Simulation summary

* layered perovskite Sr2RuO4 (#139), rhodium-for-ruthenium substitution (RhRu), sublattice concentration 1/5: HSE (remark: doubtful: the cells may be in different spin or electronic states, so their differences needn't come from the stated change) ΔE_sub -2.91 eV
* NaLuO2 (#166): HSE atomic volume 13.2 Å^3/atom